PBEsol run on NbC (F-43m), neutral C vacancy, 32-atom cell finished: mean outward shift of the defect site's first shell of neighbours = -0.026 Å, largest shift of a host atom = 0.075 Å
PBEsol run on CsSb2Se4 (#2), neutral antisite Se on the Sb sublattice (3-fold site), 28-atom supercell finished: mean outward shift of the defect site's first shell of neighbours = 0.013 Å, largest shift of a host atom = 0.760 Å
PBE run on ScGaN2 (R-3m), neutral N vacancy, under +1% of biaxial strain in the (0001) plane ({111} on the underlying cubic axes), 28-atom cell finished: mean outward shift of the defect site's first shell of neighbours = 0.052 Å, largest shift of a host atom = 0.066 Å
r2SCAN run on Sr3P4 (P1), neutral P vacancy (8-fold site), 28-atom cell finished: mean outward shift of the defect site's first shell of neighbours = 0.020 Å, largest shift of a host atom = 0.127 Å
PBEsol run on Ga2AsSb (#160), neutral antisite Sb on the Ga sublattice (next to 4 As), 32-atom supercell finished: mean outward shift of the defect site's first shell of neighbours = 0.198 Å, largest shift of a host atom = 0.273 Å
PBEsol run on Pd5La (#191), neutral antisite La on the Pd sublattice (6-fold site), 36-atom supercell finished: mean outward shift of the defect site's first shell of neighbours = 0.080 Å, largest shift of a host atom = 0.292 Å
PBEsol run on Al2GaScN4 (#6), neutral N vacancy (next to 1 Al, 1 Ga and 2 Sc), 32-atom supercell, +3% in-plane biaxial strain, (010)-oriented (hexagonal parent {11-20}) finished: mean outward shift of the defect site's first shell of neighbours = -0.064 Å, largest shift of a host atom = 0.165 Å
r2SCAN run on orthorhombic ferrous disulfide, neutral Fe vacancy, 24-atom supercell finished: mean outward shift of the defect site's first shell of neighbours = 0.059 Å, largest shift of a host atom = 0.086 Å
PBEsol run on ZrHfGe2O8 (#82), neutral antisite Hf on the Ge sublattice (site 2 of 2), 24-atom supercell finished: mean outward shift of the defect site's first shell of neighbours = 0.175 Å, largest shift of a host atom = 0.181 Å
PBE run on LaKTe2 (#166), neutral antisite La on the K sublattice, 28-atom supercell finished: mean outward shift of the defect site's first shell of neighbours = -0.207 Å, largest shift of a host atom = 0.215 Å
r2SCAN run on NbTaHfC3 (#156), neutral antisite Hf on the Nb sublattice, 24-atom supercell finished: mean outward shift of the defect site's first shell of neighbours = 0.017 Å, largest shift of a host atom = 0.025 Å
PBE run on MoW2Si6 (#21), neutral W vacancy, 36-atom supercell finished: mean outward shift of the defect site's first shell of neighbours = -0.082 Å, largest shift of a host atom = 0.130 Å
PBE run on V4GeS8 (#119), neutral S vacancy (4-fold site), 26-atom supercell finished: mean outward shift of the defect site's first shell of neighbours = 0.031 Å, largest shift of a host atom = 0.326 Å
PBE+D3(BJ) run on InS (indium(II) sulfide) (#187), neutral In vacancy (site 1 of 2), 32-atom supercell finished: mean outward shift of the defect site's first shell of neighbours = -0.381 Å, largest shift of a host atom = 1.522 Å
rev-vdW-DF2 run on PdSeS (#14), neutral antisite S on the Se sublattice, 24-atom supercell finished: mean outward shift of the defect site's first shell of neighbours = -0.046 Å, largest shift of a host atom = 0.061 Å
PBEsol run on Bi7Pt4Sb (#146), neutral antisite Sb on the Pt sublattice (next to 6 Bi), 24-atom supercell finished: mean outward shift of the defect site's first shell of neighbours = 0.198 Å, largest shift of a host atom = 0.199 Å
PBE run on AlGaTi4C2 (#187), neutral antisite Ti on the Ga sublattice, 32-atom supercell finished: mean outward shift of the defect site's first shell of neighbours = 0.008 Å, largest shift of a host atom = 0.047 Å
r2SCAN run on Al3Sc5N8 (#12), neutral Al vacancy (site 2 of 2), 32-atom supercell finished: mean outward shift of the defect site's first shell of neighbours = 0.149 Å, largest shift of a host atom = 0.158 Å
r2SCAN run on M'-type yttrium orthotantalate, neutral antisite Y on the Ta sublattice, 24-atom supercell finished: mean outward shift of the defect site's first shell of neighbours = 0.200 Å, largest shift of a host atom = 0.369 Å
r2SCAN run on Ge3Si2C (P3m1), neutral C-on-Si antisite (site 1 of 2), 24-atom cell finished: mean outward shift of the defect site's first shell of neighbours = -0.265 Å, largest shift of a host atom = 0.281 Å
r2SCAN run on GeSi5N8 (#6), neutral Si vacancy (site 2 of 5), 28-atom supercell finished: mean outward shift of the defect site's first shell of neighbours = 0.097 Å, largest shift of a host atom = 0.252 Å
PBEsol run on TiPdSi2 (Pmn21), neutral Ti vacancy, 32-atom cell finished: mean outward shift of the defect site's first shell of neighbours = -0.071 Å, largest shift of a host atom = 0.370 Å
r2SCAN run on Al6WNb (#65), neutral Al vacancy (site 3 of 3), 32-atom supercell finished: mean outward shift of the defect site's first shell of neighbours = -0.035 Å, largest shift of a host atom = 0.074 Å
PBE+D3(BJ) run on Janus SnSSe (#156), neutral Se vacancy, biaxially strained by +0.8% in the (0001) plane, cell of 27 atoms finished: mean outward shift of the defect site's first shell of neighbours = 0.213 Å, largest shift of a host atom = 0.218 Å
PBE+D3(BJ) run on BiSb3Se2Te4 (Cm), neutral Bi-on-Se antisite (6-fold site), 30-atom cell finished: mean outward shift of the defect site's first shell of neighbours = 0.081 Å, largest shift of a host atom = 0.134 Å
PBE run on MoSiC2 (#186), neutral Si vacancy, 32-atom supercell finished: mean outward shift of the defect site's first shell of neighbours = 0.235 Å, largest shift of a host atom = 0.369 Å
rev-vdW-DF2 run on BiSb3Se3Te3 (#8), neutral Sb vacancy (site 3 of 3), 30-atom supercell finished: mean outward shift of the defect site's first shell of neighbours = 0.117 Å, largest shift of a host atom = 0.214 Å
PBEsol run on olivine-type magnesium thioaluminate, neutral antisite Al on the Mg sublattice, 28-atom supercell finished: mean outward shift of the defect site's first shell of neighbours = -0.065 Å, largest shift of a host atom = 0.089 Å
PBE run on ZnCdTe2 (#160), neutral Te vacancy (next to 3 Cd and 1 Zn), 28-atom supercell finished: mean outward shift of the defect site's first shell of neighbours = -0.385 Å, largest shift of a host atom = 0.773 Å
PBE run on Si4Ge3Sn (#160), neutral Si vacancy (site 3 of 4), 32-atom supercell finished: mean outward shift of the defect site's first shell of neighbours = -0.293 Å, largest shift of a host atom = 0.331 Å
r2SCAN+D3(BJ) run on GaIn3Te2Se2 (#156), neutral Ga vacancy, 32-atom supercell finished: mean outward shift of the defect site's first shell of neighbours = -0.551 Å, largest shift of a host atom = 1.055 Å
PBE run on FeB-type titanium monosilicide (#62), neutral Si vacancy, 32-atom supercell finished: mean outward shift of the defect site's first shell of neighbours = -0.021 Å, largest shift of a host atom = 0.129 Å